First-principles data

Calculations on [Y(OH)(H2O)7]²⁺ = [Y(OH)2(H2O)5]⁺ + H2O + H⁺ (aqueous) with r²SCAN-D4/SMD//B3LYP-D4 with 12 explicit outer waters (remark: the same calculation in ωB97M-V/SMD missed its lab check; the method's mean absolute error on like measurements is 2.6 log units) yield a pKa at 25 °C of 7.0. With harmonic transition-state theory on rev-vdW-DF2, we obtain for the surface step RuH(PF3)3(ads) → RuH(PF3)2(ads) + PF3(ads) on CsCl-structured RuSi(110) with mixed Ru/Si termination (remark: this method missed its lab check on barriers) a log10 of the forward rate constant in s⁻¹ (200 °C) of 3.4, a log10 of the forward rate constant in s⁻¹ (300 °C) of 5.0, a log10 of the forward rate constant in s⁻¹ (400 °C) of 6.1 and a log10 of the backward rate constant in s⁻¹ (300 °C, per site at unit coverages) of 3.9. With DFT-HSE06, we obtain for a C vacancy near the interface of SiO2 on 4H-SiC(11-20) (3.8 Å into the 4H-SiC from interface 2, at a site bonded to 4 Si) (remark: one site in one model; a metastable level; includes a wider rearrangement of the stack; the carrier is trapped on other atoms nearby; this method missed its lab check; includes rebonding) a vertical level above valence band of 4H-SiC (charge -1 to -2) of 3.30 eV, a relaxation energy after the vertical transition (charge -1 to -2) of 0.73 eV, a vertical level above valence band of 4H-SiC (charge -2 to -1) of 2.01 eV, a relaxation energy after the vertical transition (charge -2 to -1) of 0.56 eV and a mass-weighted displacement ΔQ between the charge states (-1/-2) of 4.5 amu^½ Å. Calculations on the etch step (*Ge)(*GeH)2GeH + H2O(g) → (*Ge)(*GeH)GeH(OH) + *GeH2 (H2O breaking the Ge-Ge chain bond) on (110)-oriented germanium in which every top surface atom carries one H atom (in-plane cell area of 1.36 nm²) with transition-state theory on RPBE//r²SCAN+rVV10 (remark: r2SCAN+rVV10 missed its lab check on barriers) yield a log10 of the rate of crossing the barrier in s⁻¹ (from the gas at 1 Torr, per free site, 25 °C) of -33.0, a log10 of the rate of crossing the barrier in s⁻¹ (from the gas at 1 Torr, per free site, 250 °C) of -17.8 and a log10 of the rate of crossing the barrier in s⁻¹ (from the gas at 1 Torr, per free site, 600 °C) of -9.5. With r²SCAN+rVV10, we obtain for HfO2, tetragonal, S.G. P42/nmc, 12.5% of cation sites occupied by Ce (in-plane cell vectors of the polar phase's (111) plane scaled by -2% biaxial strain, own orientation of lowest energy, one special quasi-random Hf28Ce4O64 cell) (remark: not checked against measurements; the tetragonal cell is distorted, and is tetragonal only on average) a shortest edge of the pseudocubic cell of 5.128 Å, a middle edge of the pseudocubic cell of 5.136 Å and a longest edge of the pseudocubic cell of 5.260 Å. With HSE06 on r²SCAN geometries, we obtain for an O atom (neighbours Ga at 1.81 Å (which has 4 O), Ga at 1.92 Å (5 O), In at 2.19 Å (6 O); 1.67 Å from the defect) at an O vacancy (charge +2; the missing O was bonded to 3 Ga; nearest metals Ga at 2.0 Å, Ga at 2.1 Å, Ga at 2.2 Å, Zn at 2.7 Å and Zn at 3.1 Å) in amorphous phase of In-Ga-Zn-O with 1:2:1 cation stoichiometry (remark: such values missed their lab check; a learned potential made the glass) a quadrupole coupling C_Q of ¹⁷O of 5.86 MHz and a field-gradient asymmetry η of 0.30. With harmonic transition-state theory on r²SCAN+rVV10//rev-vdW-DF2, we obtain for the splitting of surface-bound Si2H6 into 2 surface-bound SiH3 fragments on molybdenum(110) with a pre-existing chlorine coverage of 5.3 atoms per nm² (A = 1.12 nm²) (remark: the same calculation in rev-vdW-DF2 missed its lab check on clean surfaces' barriers; an adsorbate has partly split; it may split as it lands; the layer rearranges into a higher form than its reference, and a lower one may exist) a log10 of the forward rate constant in s⁻¹ (200 °C) of 7.4, a log10 of the forward rate constant in s⁻¹ (300 °C) of 8.4 and a log10 of the forward rate constant in s⁻¹ (400 °C) of 9.1. Calculations on the gas-phase dissociation CF3COMe⁻ → CF3⁻ + CH3CO (parent molecule: 1,1,1-trifluoroacetone) with ωB97M-V//ωB97X-D3(BJ) (remark: not checked against measurements) yield a dissociation energy at 0 K of 1.98 eV. Calculations on the H-transfer step from adsorbed CHOH to the Pt(111) surface, CHOH* → COH* + H* with harmonic transition-state theory on rev-vdW-DF2 (remark: this method missed its lab check on barriers) yield a log10 of the forward rate constant in s⁻¹ (200 °C) of 8.8, a log10 of the forward rate constant in s⁻¹ (300 °C) of 9.6, a log10 of the forward rate constant in s⁻¹ (400 °C) of 10.1 and a log10 of the backward rate constant in s⁻¹ (300 °C, per site at unit coverages) of 2.6. With DFT-r2SCAN, we obtain for Hf on In's site next to a vacancy of O in InGaZnO4 [P2/m] (with its cations ordered, on the In site with 6 O neighbours at a mean 2.19 Å and the O site with 1 Ga + 3 In neighbours at a mean 2.15 Å, net spin 1 μB at charge +2 and 0 μB at charge +1, in a metastable form at charge +1) (remark: one charge is never the lowest (negative U); the pair isn't bound at some charges; such values missed their lab check) a relaxation energy (charge +2, from the geometry of charge +1) of 0.94 eV, a Huang Rhys factor (charge +2, from the geometry of charge +1) of 47, an effective phonon energy (charge +2, along the +2/+1 configuration coordinate) of 16 meV, an effective phonon energy (charge +1, along the +2/+1 configuration coordinate) of 17 meV and an emission width at 0 K (hole capture at charge +1) of 0.43 eV. Calculations on Ir(CH2CHCH2)(CO)3* + H* -> Ir(CO)3* + CH3CHCH2* on Al/Ir-terminated IrAl (110) with harmonic transition-state theory on rev-vdW-DF2 (remark: this method missed its lab check on barriers; only an estimate, as no saddle converged) yield a log10 of the forward rate constant in s⁻¹ (200 °C, per site at unit coverages) of 5.9, a log10 of the forward rate constant in s⁻¹ (300 °C, per site at unit coverages) of 7.2, a log10 of the forward rate constant in s⁻¹ (400 °C, per site at unit coverages) of 8.2 and a log10 of the backward rate constant in s⁻¹ (300 °C, per site at unit coverages) of 5.6. With scalar-relativistic r²SCAN, we obtain for the Mg + Kr system (two neutral atoms in free space) (lowest-energy state found, μ > 0 for Kr(δ+) polarity) a dipole moment (3 Å apart) of 1.71 D, a dipole moment (3.25 Å apart) of 1.12 D, a dipole moment (3.5 Å apart) of 0.71 D and a dipole moment (3.75 Å apart) of 0.43 D. With DFT-r2SCAN, we obtain for a Ga atom (bonded to 4 O; 3.24 Å from the defect) at interstitial H (charge -1; as H on metal; nearest metals Ga at 1.6 Å, Ga at 2.5 Å, Ga at 2.5 Å, In at 2.9 Å and Ga at 3.2 Å) in amorphous ternary oxide containing indium and gallium in a mole ratio of 1 to 1 (remark: not checked against measurements; a learned potential made the glass; usually not the lowest form at this charge; without the cell's charged background, about 0.2 eV higher per unit of positive charge; with the core hole its sign may differ) an initial-state Ga 1s binding-energy shift (relative to its element's mean in the defect-free film) of 0.07 eV and an initial-state Ga 1s binding-energy shift (relative to the same atom without the defect) of 0.13 eV. Calculations on CH2N(ads) → HCN(ads) + H(ads) on TiSi(210) (Si termination, b < c < a setting) with harmonic transition-state theory on RPBE//rev-vdW-DF2 yield a log10 of the forward rate constant in s⁻¹ (200 °C) of -0.7, a log10 of the forward rate constant in s⁻¹ (300 °C) of 1.7, a log10 of the forward rate constant in s⁻¹ (400 °C) of 3.4 and a log10 of the backward rate constant in s⁻¹ (300 °C, per site at unit coverages) of 6.6. Calculations on substitutional manganese on the carbon site in zinc-blende SiC (charge state +2, 3 unpaired electrons, off-site Mn resembling a vacancy-interstitial pair, free-carrier scattering neglected, defect concentration 1 × 10²⁰ cm⁻³) with r²SCAN + T-matrix and Boltzmann transport (remark: this method missed its lab check on dopants that give free carriers; the defect's scattering is probably a little low; leaves out scattering by the defect's spin or reorientation; may not be converged in the phonon mesh) yield a lattice thermal conductivity at 200 K of 244 W/(m K), a lattice thermal conductivity at 400 K of 143 W/(m K) and a lattice thermal conductivity at 600 K of 106 W/(m K). With ωB97M-V//r²SCAN+rVV10 with a CCSD(T) cluster correction, we obtain for the etch step (*O)3SiF + HF(g) → (*O)2SiF2 + *OH (HF breaking the Si-O back bond, with a neighbouring group of the surface as the proton's relay) on OH-covered amorphous SiO2 (4.1 nm⁻²) (initial Si site coordination: 1 F at 1.58 Å + 3 O at 1.60/1.61/1.63 Å, A_cell = 1.45 nm²) (remark: not checked against measurements; one patch of a glass that a learned potential made; one site of one small amorphous model; the reference surface relaxed to a lower form; the surface is metastable, as it has a lower form) an adsorption energy before reaction (negative if bound) of -0.50 eV and a reaction energy (from the separated reactants to the product) of -1.33 eV.